Q: What does transition-state theory on r2SCAN+rVV10 give for HfCl4 adsorbed on methylated a-SiO2 representing SiOCH, with surface densities of 2.8 nm⁻² for Si-CH3 and 1.4 nm⁻² for OH (1.45 nm² supercell) (remark: not checked against measurements; one patch of a glass that a learned potential made; the slab may have a lower form)?
A: The molecular desorption activation energy from the local Arrhenius slope at 250 °C is 0.88 eV, the log10(A_des / s⁻¹) for molecular desorption at 250 °C is 16.8, the base-10 logarithm of the rate constant for desorption of the intact molecule in s⁻¹ at 150 °C is 6.3, the base-10 logarithm of the rate constant for desorption of the intact molecule in s⁻¹ at 250 °C is 8.3, the base-10 logarithm of the rate constant for desorption of the intact molecule in s⁻¹ at 350 °C is 9.6 and the base-10 logarithm of the rate constant for desorption of the intact molecule in s⁻¹ at 450 °C is 10.6.